the gas-phase dissociative electron attachment e⁻ + BaMe → Ba + CH3⁻ was studied in r²SCAN-D4//ωB97X-D3(BJ) (remark: not checked against measurements), where its thermochemical threshold energy at 0 K equals 2.17 eV.

Within LAK on r²SCAN geometries, an O atom (bonded to 2 In and 1 Ga; 2.82 Å from the defect) at an O vacancy holding one H (charge +1; as H on metal; the missing O was bonded to 2 In, 1 Ga and 1 Zn; nearest metals Ga at 1.7 Å, In at 2.4 Å, Zn at 2.6 Å, In at 2.8 Å and Zn at 3.2 Å) in amorphous InGaZnO₄ (remark: such values missed their lab check; a learned potential made the glass) is found to have a quadrupole coupling C_Q of ¹⁷O of 5.49 MHz.

Within transition-state theory on r²SCAN+rVV10 (no better than guessing on published processes), the initial uptake of tricarbonyl(trimethylenemethane)ruthenium after the inhibitor thiophene (100 Pa; a full layer wherever it stays) on bare TiN(100) vs. a-SiO₂, σ(OH) = 4.1 nm⁻² (precursor at 10 Pa) (remark: this method missed its lab check on sticking probabilities; first steps on ideal surfaces, not a film's selectivity; one patch of a glass that a learned potential made; the limits are for a further step that takes 1 s or no time; the reference surface relaxed to a lower form; the slab has a lower form; this approach missed its lab check on selectivity) is found to have a lower limit of log10 of the uptake rate on TiN(100) over that on SiO2 (250 °C) of 3.7, a lower limit of log10 of the uptake rate on TiN(100) over that on SiO2 (350 °C) of -8.2, a upper limit of log10 of the uptake rate on TiN(100) over that on SiO2 (250 °C) of 8.7 and a upper limit of log10 of the uptake rate on TiN(100) over that on SiO2 (350 °C) of -4.9.

The band of the torsion of CH3 bonded to N (mixed with the rock of CH3 bonded to N; the higher in wavenumber of 2 such; 2 modes per cell) at the reacting site after the step N-H* + HfCp(NMe2)3 → N-Hf(C5H5)(NMe2)2* + HNMe2 on β-Si₃N₄(0001) functionalized with NH₂ at 6.0/nm² and NH at 6.0/nm² (1.5 nm² cell) was studied in rev-vdW-DF2 (remark: not checked against measurements; the product may have lower forms; less sure, as it couples to atoms that were held), where its infrared intensity (per cell, field normal to the surface) equals 8.8 km/mol.

Within PBE0-D3(BJ)//ωB97X-D3(BJ), the gas-phase dissociative ionization e⁻ + TiCl2(NMe2) → TiCl(NMe2)⁺ + Cl + 2 e⁻ (remark: not checked against measurements) is found to have a thermochemical threshold energy at 0 K of 11.53 eV.

F bound to the Al vacancy in NiAl (nickel monoaluminide) (Pm3̄m) (F next to 2 Al, one Ni atom moved from its own site to a site of Al, including the vacancy's formation, F taken from F2 gas, removed Al referred to the pure element) was studied in PBEsol on rescaled r²SCAN geometries (remark: not checked against measurements), where its solution energy (without zero-point energy) equals 0.41 eV and its solution energy (with zero-point energy from r2SCAN) equals 0.42 eV.

The reaction AlH* + 2 F* → Al vacancy + AlHF2(g) at a top Al atom (originally bonded to 3 O and 3 F) on surface-fluorinated α-Al₂O₃(0001), 15.3 F nm⁻² (1.37 nm² cell) was studied in ωB97M-V//r²SCAN+rVV10 (remark: not checked against measurements), where its desorption energy of the etch product equals 4.07 eV.

The reaction OH* + aniline → NHPh* + H2O on amorphous HfO₂ surface with an OH density of 6.7 nm⁻² (1.19 nm² cell, gas at 10 Pa) was studied in transition-state theory on r²SCAN+rVV10 (remark: not checked against measurements; one patch of a glass that a learned potential made), where its Arrhenius activation energy of desorption of the gaseous product (250 °C) equals 0.56 eV, its log10 of the prefactor of desorption of the gaseous product in s⁻¹ (250 °C) equals 16.3 and its log10 of the rate constant of desorption of the gaseous product in s⁻¹ (250 °C) equals 10.9.